We ran ωB97M-V//ωB97X-D3(BJ) on the gas-phase dissociative electron attachment e⁻ + PH2(NEt2) → PH(NEt2) + H⁻ (remark: not checked against measurements) and found that its thermochemical reaction threshold ΔE(0 K) is 2.34 eV.